First-principles data

According to hybrid DFT (HSE06), a substitutional S dopant in diamond (carbon) (charge +1, spin 1/2, about C3v symmetry, nucleus: C with 4 C at 1.53 to 1.54 Å, 3.82 Å from the atom with the most spin, mean of 3 alike) has a principal ¹³C hyperfine value (smallest in size) of 14.7 MHz, a principal ¹³C hyperfine value (middle in size) of 14.8 MHz, a principal ¹³C hyperfine value (largest in size) of 18.5 MHz and a core-polarization part of the isotropic ¹³C hyperfine coupling of -0.97 MHz.
According to hybrid DFT (HSE06), vanadium substituting for Si adjacent to Si on the C site in 4H-silicon carbide (4H polytype, charge 0, spin 1/2, on the quasi-cubic site of C and the quasi-cubic site of Si, about C1 symmetry, nucleus: C with 3 Si at 1.86 to 1.90 Å and 1 V at 1.90 Å, 1.9 Å from the atom with the most spin) has a principal ¹³C hyperfine value (smallest in size) of -15.6 MHz, a principal ¹³C hyperfine value (middle in size) of -17.0 MHz, a principal ¹³C hyperfine value (largest in size) of -22.4 MHz and a core-polarization part of the isotropic ¹³C hyperfine coupling of 5.91 MHz.